Computed values

compound	case	method	remark	Hf 4f7/2 binding energy shift relative to the substrate peak [eV]
pristine monoclinic HfO2(-111)	surface Hf atom (bonded to 6 O, and to O of the adsorbate; 1.3 Å below the adsorbate-free surface's top heavy atom; one of 2 alike) beside reacted HCOOH (split into CHO2 (on Hf) and H (on O)), coverage 0.76 per nm²	HSE06 ΔSCF on r²SCAN+rVV10 geometries	its lab check passed, but had no case like this; other products may be lower; less sure for a transition metal in a compound	0.12